First-principles data

Calculations on monoclinic Cd₃In₂GaAs₃S₃ (Cm) with PBEsol yield a formation energy per atom of -0.43 eV/atom.
With LDA, we obtain for cubic Li₃Ga (Fm3̄m) (remark: without LO-TO splitting) a maximum zone-center phonon frequency (no LO-TO splitting) of 399 cm^-1.
With HSE06, we obtain for CdZn2SSe2 (Cm) a calculated band gap of 2.20 eV.
Calculations on monoclinic Be₂Sn₂P₃As (C2) with LDA (VWN) yield a calculated band gap of 0.73 eV.